Calculated properties

| Formula | Functional | Remark | Result |
|---|---|---|---|
| CoP on a ZnO(0001) substrate | r2SCAN | - | interface energy 1.09 J/m² |
| orthorhombic CaTiO3(100)/cubic PbS(110) | r2SCAN+rVV10 with HSE06 band edges | - | valence offset (film less substrate) -3.07 eV |
| GaSe(0001) [P6_3/mmc] with a cubic LaNi2(111) overlayer | r2SCAN+rVV10 | this method failed a lab check: work of separation | work of separation 1.32 J/m² |
| Hf on an AlGaSb2(110) substrate | r2SCAN with HSE06 band edges | this method failed a lab check: a barrier's change between two contacts on one III–V crystal; this method failed a lab check: a barrier's change between two nitrides or other such compounds on Si or Ge | electron barrier 0.35 eV; hole barrier 0.50 eV |
| InAs/In0.8125Al0.1875As0.6875P0.3125 heterostructure, strained to InAs (001) | HSE06 + spin-orbit coupling | - | electron barrier from the first layer into the second 0.377 eV; hole barrier from the first layer into the second 0.100 eV; calculated first layer's gap 0.300 eV; calculated second layer's gap 0.777 eV |
| I4/mmm Sr2ZnN2(110) on Pnma Cd2GeAs4(001) | r2SCAN+rVV10 | - | work of separation 0.59 J/m²; shortest distance across 1.93 Å; interface dipole -2.15 eV |
| CoGa3 on a GaN(000-1) substrate | r2SCAN | - | interface energy 1.22 J/m² |
| cubic CdSe(100) with a delafossite CuCrO2(1-102) overlayer | r2SCAN+rVV10 | - | work of separation 0.76 J/m²; shortest distance across 2.26 Å; interface dipole -0.09 eV |
| fluorite CaF2(111) with a bcc Ta(110) overlayer | r2SCAN+rVV10 | this method failed a lab check: work of separation | work of separation 0.59 J/m² |
| NbZn3 on a c-BN(001) substrate | r2SCAN | - | interface energy 4.23 J/m² |
| a-La0.7Si0.3O1.41N0.16 on top of GaN | r2SCAN with hybrid band edges | a learned potential made the glass | hole barrier 0.202 eV |
| PtTeSe on GaSe | HSE06 with r2SCAN's spin-orbit shift | - | calculated lower sheet's gap 2.983 eV; calculated upper sheet's gap 1.131 eV |
| CaGe on a β-Ga2O3(010) substrate | r2SCAN with HSE06 band edges | this method failed its lab check | electron barrier -0.06 eV; hole barrier 4.25 eV |
| Cmcm ZrGe2(010) on Cc Cu2GeSe3(010) | r2SCAN+rVV10 | this method failed a lab check: work of separation | work of separation 1.86 J/m² |
| half-Heusler LiAlGe(110)/tetragonal MgF2(110) | r2SCAN+rVV10 with HSE06 band edges | - | valence offset (film less substrate) 7.34 eV; conduction offset (film less substrate) -1.97 eV |
| cubic CsH(100)/rhombohedral CuInO2(01-12) | r2SCAN+rVV10 with HSE06 band edges | - | valence offset (film less substrate) -0.33 eV; conduction offset (film less substrate) 1.20 eV |